DFT results

At the r²SCAN+D3(BJ) level, VS2 (P63/mmc) shows a net spin moment of 0.31 Bohr magnetons per atom.
At the HSEsol level, dinickel boride (Ni2B) (C2/m, monoclinic) shows a theoretical band-gap energy of 0.00 eV. In experiments on Ni2B (I4/mcm), the band gap is 0 eV (metallic, no gap).
At the SevenNet-l3i5 (machine-learned potential) level, Tl5CuY (P4/mmm, tetragonal) shows an average volume per atom of 26.1 Å^3/atom.
At the r²SCAN+D4 level, NaCuGaBO4 (I-4) shows an average volume per atom of 9.9 Å^3/atom.
According to BEEF-vdW, KAu2PSe4 (I222) has a formation energy from the elements of -0.37 eV atom⁻¹.
According to SevenNet-0 (machine-learned potential), Ge2BiSbSe5 (Cm, monoclinic) (+0.5% [100] uniaxial strain) has an average volume per atom of 28.3 Å^3/atom.
At the GW (G0W0@HSE06) level, monoclinic zinc tungstate (+2.4% [001] uniaxial strain) shows a theoretical direct band gap of 4.898 eV.
At the r2SCAN meta-GGA level, Al3PSb2 (I-4m2, tetragonal) ((001) in-plane biaxial strain of -4.5%) shows an average volume per atom of 24.9 Å^3/atom.